DFT results

Task: estimate the SevenNet-l3i5 (machine-learned potential) result for AgCu$_{9}$ (P4/m).
Answer: elastic stiffness constant C$_{44}$ 59.93 GPa, Poisson's ratio (Voigt–Reuss–Hill average) 0.382, longitudinal wave speed c$_{L}$ in a polycrystal 4.540 km s⁻¹, speed of sound (shear waves, polycrystal) 1.982 km s⁻¹ and Debye temperature (elastic) 287.5 K